Relaxed structures from a DFT study of N at the Σ5 (001) twist grain boundary in fcc Rh

They can include metastable forms and reference structures, such as a clean host or a free molecule. Learned potentials proposed many of the starting structures, and made any amorphous part.

A periodic cell (NRh150), relaxed in r2SCAN with the first 20 atoms held:
151
Lattice="6.0093 6.0093 0 -6.0093 6.0093 0 -1.7949 2.9904 29.013" pbc="T T T"
Rh 1.199 3.612 0.053
Rh 1.199 9.621 0.053
Rh -1.803 6.61 1.849
Rh 4.206 6.611 1.849
Rh 0.623 1.818 2.097
Rh -0.586 4.186 2.097
Rh -4.228 5.393 2.096
Rh 1.781 5.392 2.096
Rh 0.623 7.827 2.097
Rh -3.02 9.035 2.098
Rh 2.989 9.035 2.098
Rh -0.586 10.195 2.097
Rh -1.814 4.178 28.816
Rh -4.18 5.386 28.814
Rh -3.021 7.82 28.818
Rh 2.988 7.82 28.818
Rh -5.389 9.029 28.817
Rh 0.62 9.029 28.817
Rh -1.814 10.187 28.816
Rh -4.18 11.394 28.814
Rh -1.205 2.391 3.908
Rh 1.203 3.607 3.948
Rh -2.4 4.821 3.911
Rh 3.609 4.822 3.911
Rh -0.013 6.012 3.91
Rh -3.595 7.206 3.91
Rh 2.416 7.207 3.909
Rh -1.207 8.4 3.908
Rh 1.202 9.614 3.947
Rh -0.013 12.021 3.911
Rh 0.599 1.795 5.817
Rh -0.61 4.209 5.817
Rh -4.203 5.415 5.821
Rh 1.803 5.417 5.82
Rh -1.801 6.609 5.818
Rh 4.205 6.611 5.817
Rh 0.6 7.804 5.819
Rh -2.997 9.012 5.817
Rh 3.012 9.013 5.818
Rh -0.607 10.217 5.816
Rh -1.197 2.406 7.711
Rh 1.195 3.607 7.716
Rh -2.411 4.804 7.715
Rh 0 6.008 7.715
Rh -3.6 7.216 7.714
Rh 2.408 7.219 7.717
Rh -1.195 8.411 7.711
Rh 1.197 9.613 7.72
Rh -2.413 10.811 7.708
Rh 0.002 12.019 7.709
Rh -0.601 4.218 9.622
Rh -4.209 5.414 9.614
Rh 1.803 5.406 9.613
Rh -1.805 6.6 9.617
Rh 4.198 6.593 9.595
Rh -5.411 7.813 9.599
Rh 0.606 7.812 9.617
Rh -3.002 9.014 9.599
Rh 2.998 9.016 9.618
Rh -0.595 10.234 9.6
Rh -1.205 2.381 11.462
Rh 1.214 3.611 11.512
Rh -2.431 4.81 11.515
Rh 0.028 6.01 11.515
Rh -3.618 7.205 11.511
Rh 2.402 7.193 11.521
Rh -1.204 8.434 11.463
Rh 1.203 9.633 11.524
Rh -2.413 10.826 11.518
Rh 0.011 12.013 11.518
Rh -0.617 4.048 13.328
Rh -1.788 6.769 13.331
Rh -5.41 7.803 13.347
Rh -3.003 9.025 13.345
Rh 4.23 6.624 13.353
Rh 0.599 7.856 13.354
Rh 3.006 8.973 13.351
Rh -0.628 10.204 13.354
Rh -4.247 5.385 13.582
Rh 1.843 5.433 13.581
N -1.197 5.408 14.509
Rh -1.221 2.354 15.432
Rh -1.176 8.449 15.434
Rh 0.161 4.819 15.691
Rh -2.559 5.984 15.69
Rh -4.814 7.201 15.67
Rh 1.248 7.202 15.664
Rh -3.594 9.609 15.673
Rh 2.365 9.609 15.666
Rh 0.017 10.836 15.668
Rh -2.412 11.983 15.666
Rh -1.799 4.17 17.503
Rh -0.598 6.632 17.502
Rh -2.996 7.817 17.507
Rh 3.026 7.806 17.496
Rh -5.41 8.994 17.506
Rh 0.589 9.005 17.497
Rh -1.792 10.196 17.5
Rh -0.605 12.624 17.5
Rh -4.224 5.4 17.556
Rh 1.828 5.401 17.555
Rh -1.192 2.395 19.407
Rh -0.008 4.799 19.398
Rh -2.389 6.004 19.398
Rh -4.803 7.201 19.423
Rh 1.205 7.209 19.404
Rh -1.201 8.407 19.407
Rh -3.602 9.609 19.421
Rh 2.408 9.601 19.402
Rh -0.015 10.803 19.421
Rh -2.383 12.019 19.421
Rh -1.803 4.199 21.302
Rh -4.2 5.401 21.305
Rh 1.804 5.402 21.306
Rh -0.592 6.603 21.306
Rh -2.999 7.798 21.304
Rh 3.006 7.801 21.3
Rh -5.407 9.012 21.304
Rh 0.606 9.01 21.3
Rh -1.804 10.206 21.308
Rh -0.591 12.615 21.312
Rh 0.009 4.801 23.201
Rh -2.398 5.995 23.201
Rh -4.804 7.21 23.202
Rh 1.205 7.21 23.201
Rh -7.214 8.407 23.199
Rh -1.203 8.404 23.199
Rh -3.602 9.607 23.199
Rh 2.408 9.607 23.198
Rh 0.01 10.808 23.203
Rh -2.4 12.007 23.203
Rh -1.79 4.2 25.095
Rh -4.205 5.41 25.095
Rh -0.597 6.603 25.093
Rh -2.998 7.798 25.094
Rh 3.009 7.797 25.095
Rh -5.413 9.005 25.096
Rh 0.598 9.005 25.097
Rh -1.789 10.209 25.095
Rh -4.205 11.418 25.095
Rh -0.599 12.613 25.092
Rh 0 4.815 27.005
Rh -2.386 6.007 27.003
Rh -4.817 7.2 27.003
Rh 1.192 7.2 27.004
Rh -7.203 8.392 27.005
Rh -1.194 8.392 27.005
Rh -3.602 9.607 26.965
Rh 2.408 9.607 26.966
Rh 0.001 10.824 27.005
Rh -2.386 12.015 27.003

A slab (NRh150), relaxed in r2SCAN with the first 20 atoms held:
151
Lattice="6.0093 6.0093 0 -6.0093 6.0093 0 0 0 39.71" pbc="T T F"
Rh 0.605 3.029 19.661
Rh -1.831 4.188 19.656
Rh 4.178 4.187 19.656
Rh -4.195 5.39 19.652
Rh 1.814 5.39 19.652
Rh -3.036 7.826 19.664
Rh 2.973 7.825 19.664
Rh 0.605 9.038 19.661
Rh -0.605 6.606 19.913
Rh 5.404 6.606 19.913
Rh -3.582 3.59 21.702
Rh 2.427 3.589 21.702
Rh -1.147 4.804 21.945
Rh -2.357 7.175 21.948
Rh 3.652 7.175 21.948
Rh -1.147 10.813 21.945
Rh 0.012 2.368 21.956
Rh -4.791 6.016 21.954
Rh 1.218 6.016 21.954
Rh 0.012 8.377 21.956
N -0.611 6.608 5.739
Rh -0.014 4.811 6.408
Rh -2.406 6.012 6.41
Rh 1.186 7.204 6.41
Rh -1.207 8.405 6.408
Rh 1.191 1.209 6.491
Rh -1.221 2.4 6.488
Rh 2.394 3.603 6.493
Rh 3.598 5.997 6.491
Rh 2.394 9.613 6.49
Rh 0 10.816 6.488
Rh 0.584 3.018 8.299
Rh -1.822 4.184 8.323
Rh -4.201 5.414 8.297
Rh 1.812 5.399 8.323
Rh 5.399 6.608 8.304
Rh -3.033 7.818 8.323
Rh 2.98 7.803 8.297
Rh 0.601 9.033 8.323
Rh -1.805 10.198 8.299
Rh -0.61 6.608 8.384
Rh -1.198 2.402 10.22
Rh 2.394 3.604 10.213
Rh -0.008 4.803 10.211
Rh -2.415 6.006 10.212
Rh 3.596 6.021 10.219
Rh -4.817 7.196 10.219
Rh 1.195 7.211 10.212
Rh -1.213 8.413 10.211
Rh 2.394 9.613 10.214
Rh -0.023 10.815 10.22
Rh 0.589 3.004 12.123
Rh -1.814 4.204 12.126
Rh 4.199 4.204 12.123
Rh -4.215 5.41 12.123
Rh 1.794 5.405 12.125
Rh -0.611 6.609 12.131
Rh 5.399 6.609 12.125
Rh -3.015 7.812 12.125
Rh 2.994 7.807 12.123
Rh 0.592 9.013 12.126
Rh 1.193 1.204 14.026
Rh -1.216 2.403 14.027
Rh 2.394 3.604 14.017
Rh -0.003 4.807 14.025
Rh -2.413 6 14.024
Rh 3.595 6.004 14.026
Rh 1.192 7.217 14.024
Rh -1.219 8.411 14.025
Rh 2.394 9.614 14.017
Rh -0.006 10.815 14.027
Rh 0.582 3 15.923
Rh -1.805 4.206 15.922
Rh 4.205 4.207 15.922
Rh -4.218 5.416 15.925
Rh 1.791 5.415 15.924
Rh -0.611 6.61 15.92
Rh 5.398 6.61 15.921
Rh -3.012 7.804 15.924
Rh 2.997 7.803 15.924
Rh 0.583 9.01 15.923
Rh 1.179 1.198 17.842
Rh -1.209 2.391 17.841
Rh 2.393 3.603 17.799
Rh -0.014 4.82 17.837
Rh -2.399 6.012 17.838
Rh 3.61 6.012 17.839
Rh 1.179 7.208 17.841
Rh -1.208 8.399 17.84
Rh 2.393 9.612 17.799
Rh -0.013 10.828 17.838
Rh -0.57 0.582 23.809
Rh -1.785 2.992 23.771
Rh 0.644 4.186 23.772
Rh -2.977 5.38 23.771
Rh 3.033 5.38 23.771
Rh -0.57 6.592 23.81
Rh -4.171 7.808 23.774
Rh 1.838 7.808 23.774
Rh -1.785 9.001 23.771
Rh 0.644 10.196 23.771
Rh 0.032 2.395 25.685
Rh -3.574 3.589 25.686
Rh 2.436 3.589 25.686
Rh -1.173 4.783 25.685
Rh -4.769 5.99 25.685
Rh 1.241 5.99 25.685
Rh -2.38 7.196 25.686
Rh 3.63 7.196 25.685
Rh 0.032 8.404 25.685
Rh -1.173 10.792 25.685
Rh -0.57 0.584 27.584
Rh -1.772 2.982 27.581
Rh 0.632 4.196 27.581
Rh -2.968 5.392 27.581
Rh 3.041 5.392 27.581
Rh -0.57 6.593 27.584
Rh -4.181 7.795 27.581
Rh 1.828 7.795 27.581
Rh -1.772 8.991 27.581
Rh 0.632 10.205 27.581
Rh 0.031 2.387 29.493
Rh -3.575 3.589 29.489
Rh 2.435 3.589 29.489
Rh -1.171 4.79 29.493
Rh -4.776 5.992 29.493
Rh 1.234 5.992 29.493
Rh -2.374 7.195 29.493
Rh 3.636 7.194 29.493
Rh 0.031 8.397 29.493
Rh -1.171 10.8 29.493
Rh -0.57 0.584 31.399
Rh -1.772 2.989 31.397
Rh 0.632 4.188 31.397
Rh -2.975 5.392 31.397
Rh 3.034 5.392 31.397
Rh -0.57 6.594 31.399
Rh -4.174 7.795 31.397
Rh 1.835 7.795 31.397
Rh -1.772 8.999 31.397
Rh 0.632 10.198 31.397
Rh 0.031 2.387 33.219
Rh -3.575 3.589 33.22
Rh 2.435 3.589 33.22
Rh -1.171 4.791 33.219
Rh -4.777 5.992 33.219
Rh 1.232 5.992 33.219
Rh -2.372 7.195 33.219
Rh 3.637 7.195 33.219
Rh 0.031 8.396 33.219
Rh -1.171 10.8 33.219

A slab (Rh149), relaxed in r2SCAN with the first 20 atoms held:
149
Lattice="6.0093 6.0093 0 -6.0093 6.0093 0 0 0 39.71" pbc="T T F"
Rh 0.605 3.029 19.66
Rh -1.831 4.187 19.656
Rh 4.178 4.187 19.656
Rh -4.195 5.39 19.652
Rh 1.814 5.39 19.652
Rh -3.036 7.825 19.664
Rh 2.973 7.825 19.664
Rh 0.605 9.038 19.66
Rh -0.605 6.606 19.913
Rh 5.404 6.606 19.913
Rh -3.583 3.589 21.702
Rh 2.427 3.59 21.702
Rh -1.147 4.804 21.945
Rh -2.357 7.175 21.948
Rh 3.652 7.175 21.948
Rh -1.147 10.813 21.945
Rh 0.012 2.368 21.956
Rh -4.792 6.016 21.954
Rh 1.218 6.016 21.954
Rh 0.012 8.377 21.956
Rh 1.189 1.203 6.492
Rh -1.214 2.404 6.492
Rh 2.392 3.606 6.492
Rh -0.012 4.808 6.492
Rh -2.415 6.01 6.492
Rh 3.594 6.01 6.492
Rh 1.189 7.212 6.492
Rh -1.214 8.414 6.492
Rh 2.392 9.616 6.492
Rh -0.012 10.818 6.492
Rh 0.589 3.005 8.313
Rh -1.815 4.207 8.313
Rh 4.194 4.207 8.313
Rh -4.219 5.409 8.313
Rh 1.791 5.409 8.313
Rh -0.613 6.611 8.313
Rh 5.397 6.611 8.313
Rh -3.016 7.813 8.313
Rh 2.993 7.813 8.313
Rh 0.59 9.014 8.313
Rh 1.19 1.201 10.219
Rh -1.213 2.404 10.219
Rh 2.392 3.606 10.218
Rh -0.013 4.808 10.22
Rh -2.415 6.011 10.219
Rh 3.594 6.011 10.219
Rh 1.19 7.21 10.219
Rh -1.213 8.414 10.219
Rh 2.392 9.616 10.218
Rh -0.013 10.817 10.22
Rh 0.589 3.005 12.127
Rh -1.814 4.207 12.127
Rh 4.196 4.207 12.127
Rh -4.218 5.41 12.127
Rh 1.791 5.41 12.127
Rh -0.613 6.611 12.131
Rh 5.397 6.611 12.131
Rh -3.016 7.812 12.127
Rh 2.993 7.811 12.127
Rh 0.589 9.014 12.127
Rh 1.191 1.208 14.025
Rh -1.219 2.404 14.026
Rh 2.392 3.606 14.022
Rh -0.005 4.808 14.026
Rh -2.415 6.003 14.026
Rh 3.594 6.003 14.026
Rh 1.191 7.218 14.025
Rh -1.219 8.413 14.026
Rh 2.392 9.615 14.022
Rh -0.005 10.818 14.026
Rh 0.582 3.002 15.924
Rh -1.806 4.208 15.923
Rh 4.203 4.208 15.923
Rh -4.219 5.416 15.925
Rh 1.79 5.416 15.925
Rh -0.612 6.611 15.923
Rh 5.397 6.611 15.923
Rh -3.014 7.805 15.924
Rh 2.996 7.805 15.924
Rh 0.582 9.011 15.923
Rh 1.179 1.198 17.842
Rh -1.209 2.391 17.84
Rh 2.392 3.603 17.801
Rh -0.015 4.82 17.837
Rh -2.4 6.014 17.839
Rh 3.609 6.013 17.839
Rh 1.179 7.207 17.842
Rh -1.209 8.4 17.84
Rh 2.392 9.613 17.801
Rh -0.015 10.829 17.837
Rh -0.569 0.584 23.809
Rh -1.786 2.991 23.766
Rh 0.645 4.186 23.772
Rh -2.978 5.378 23.77
Rh 3.033 5.381 23.77
Rh -0.571 6.59 23.809
Rh -4.17 7.807 23.773
Rh 1.836 7.809 23.774
Rh -1.786 9.001 23.765
Rh 0.642 10.196 23.771
Rh 0.036 2.394 25.683
Rh -3.578 3.589 25.684
Rh 2.439 3.587 25.685
Rh -1.175 4.779 25.683
Rh -4.769 5.99 25.686
Rh 1.241 5.989 25.682
Rh -2.38 7.191 25.684
Rh 3.631 7.198 25.684
Rh 0.028 8.405 25.684
Rh -1.173 10.796 25.683
Rh -0.568 0.594 27.588
Rh -1.772 2.981 27.579
Rh 0.634 4.195 27.576
Rh -2.97 5.38 27.586
Rh 3.041 5.392 27.577
Rh -0.57 6.591 27.579
Rh -4.171 7.793 27.585
Rh 1.826 7.795 27.576
Rh -1.772 8.99 27.579
Rh 0.622 10.205 27.585
Rh 0.029 2.387 29.485
Rh -3.572 3.587 29.481
Rh 2.434 3.599 29.488
Rh -1.159 4.79 29.491
Rh -4.776 5.991 29.494
Rh 1.234 5.991 29.502
Rh -2.373 7.195 29.485
Rh 3.624 7.193 29.492
Rh 0.031 8.384 29.492
Rh -1.171 10.797 29.484
Rh -0.579 0.583 31.37
Rh -1.772 2.988 31.376
Rh 0.644 4.224 31.417
Rh -2.966 5.39 31.368
Rh 2.999 5.402 31.418
Rh -0.535 6.58 31.421
Rh -4.174 7.803 31.369
Rh 1.823 7.757 31.417
Rh -1.772 8.997 31.375
Rh 0.632 10.187 31.368
Rh 0.044 2.394 33.189
Rh 2.442 3.547 33.195
Rh -1.211 4.78 33.195
Rh -4.777 5.99 33.188
Rh -2.364 7.181 33.189
Rh 3.678 7.203 33.195
Rh 0.024 8.435 33.195
Rh 2.422 9.588 33.189
Rh -1.179 10.81 33.189

A slab (NRh150), relaxed in r2SCAN with the first 20 atoms held:
151
Lattice="6.0093 6.0093 0 -6.0093 6.0093 0 0 0 39.71" pbc="T T F"
Rh 0.605 3.029 19.661
Rh -1.831 4.188 19.656
Rh 4.178 4.187 19.656
Rh -4.195 5.39 19.652
Rh 1.814 5.39 19.652
Rh -3.036 7.826 19.664
Rh 2.973 7.825 19.664
Rh 0.605 9.038 19.661
Rh -0.605 6.606 19.913
Rh 5.404 6.606 19.913
Rh -3.582 3.59 21.702
Rh 2.427 3.589 21.702
Rh -1.147 4.804 21.945
Rh -2.357 7.175 21.948
Rh 3.652 7.175 21.948
Rh -1.147 10.813 21.945
Rh 0.012 2.368 21.956
Rh -4.791 6.016 21.954
Rh 1.218 6.016 21.954
Rh 0.012 8.377 21.956
Rh 1.19 1.202 6.487
Rh -1.213 2.404 6.487
Rh 2.392 3.606 6.488
Rh -0.011 4.808 6.487
Rh -2.415 6.01 6.487
Rh 3.595 6.01 6.487
Rh 1.19 7.211 6.487
Rh -1.213 8.413 6.487
Rh 2.392 9.615 6.488
Rh -0.011 10.817 6.487
Rh 0.59 3.005 8.309
Rh -1.815 4.207 8.309
Rh 4.195 4.207 8.309
Rh -4.218 5.408 8.309
Rh 1.791 5.408 8.309
Rh -0.612 6.61 8.309
Rh 5.397 6.61 8.309
Rh -3.016 7.812 8.309
Rh 2.993 7.812 8.309
Rh 0.59 9.014 8.309
Rh 1.19 1.201 10.216
Rh -1.212 2.404 10.216
Rh 2.393 3.606 10.214
Rh -0.012 4.807 10.216
Rh -2.414 6.011 10.216
Rh 3.595 6.011 10.216
Rh 1.19 7.21 10.216
Rh -1.212 8.413 10.216
Rh 2.392 9.615 10.214
Rh -0.012 10.817 10.216
Rh 0.589 3.005 12.124
Rh -1.813 4.206 12.124
Rh 4.196 4.206 12.124
Rh -4.218 5.409 12.124
Rh 1.792 5.409 12.124
Rh -0.612 6.61 12.129
Rh 5.397 6.61 12.129
Rh -3.016 7.811 12.124
Rh 2.994 7.811 12.124
Rh 0.589 9.014 12.124
Rh 1.191 1.208 14.023
Rh -1.218 2.403 14.024
Rh 2.393 3.606 14.02
Rh -0.005 4.808 14.024
Rh -2.415 6.003 14.023
Rh 3.594 6.003 14.023
Rh 1.191 7.217 14.023
Rh -1.218 8.412 14.024
Rh 2.393 9.615 14.02
Rh -0.005 10.817 14.024
Rh 0.582 3.002 15.922
Rh -1.806 4.207 15.921
Rh 4.204 4.207 15.921
Rh -4.219 5.416 15.923
Rh 1.79 5.416 15.923
Rh -0.612 6.611 15.921
Rh 5.397 6.61 15.921
Rh -3.013 7.804 15.923
Rh 2.996 7.804 15.923
Rh 0.582 9.011 15.922
Rh 1.179 1.198 17.841
Rh -1.208 2.391 17.84
Rh 2.392 3.604 17.8
Rh -0.015 4.819 17.837
Rh -2.4 6.013 17.839
Rh 3.609 6.013 17.838
Rh 1.179 7.207 17.841
Rh -1.208 8.4 17.84
Rh 2.393 9.613 17.8
Rh -0.015 10.829 17.837
Rh -0.57 0.582 23.808
Rh -1.785 2.991 23.772
Rh 0.645 4.186 23.77
Rh -2.975 5.379 23.771
Rh 3.032 5.381 23.771
Rh -0.57 6.592 23.808
Rh -4.17 7.807 23.774
Rh 1.838 7.809 23.775
Rh -1.785 9.002 23.772
Rh 0.644 10.196 23.77
Rh 0.033 2.392 25.685
Rh -3.573 3.589 25.685
Rh 2.435 3.589 25.685
Rh -1.172 4.779 25.686
Rh -4.767 5.989 25.686
Rh 1.241 5.993 25.686
Rh -2.378 7.196 25.685
Rh 3.63 7.196 25.685
Rh 0.032 8.406 25.684
Rh -1.175 10.793 25.686
Rh -0.569 0.578 27.587
Rh -1.766 2.978 27.586
Rh 0.633 4.196 27.58
Rh -2.964 5.392 27.581
Rh 3.038 5.391 27.581
Rh -0.569 6.593 27.583
Rh -4.18 7.795 27.581
Rh 1.823 7.8 27.586
Rh -1.772 8.991 27.581
Rh 0.632 10.21 27.583
Rh 0.036 2.394 29.496
Rh -3.576 3.582 29.48
Rh 2.436 3.585 29.498
Rh -1.177 4.798 29.489
Rh -4.769 5.993 29.494
Rh 1.241 5.984 29.489
Rh -2.373 7.198 29.503
Rh 3.639 7.202 29.484
Rh 0.027 8.39 29.497
Rh -1.177 10.799 29.494
Rh -0.577 0.581 31.379
Rh -1.765 2.993 31.383
Rh 0.645 4.188 31.411
Rh -2.963 5.406 31.401
Rh 3.023 5.377 31.4
Rh -0.581 6.594 31.414
Rh -4.18 7.794 31.401
Rh 1.83 7.791 31.383
Rh -1.765 8.999 31.401
Rh 0.64 10.201 31.378
Rh -0.008 2.356 33.214
Rh -3.565 3.589 33.204
Rh -1.169 4.774 33.219
Rh -4.802 5.971 33.207
Rh 1.232 6.008 33.219
Rh 3.629 7.193 33.203
Rh 0.071 8.427 33.215
Rh -1.145 10.821 33.207
Rh 2.4 3.66 33.381
Rh -2.337 7.123 33.382
N -2.976 8.395 34.462
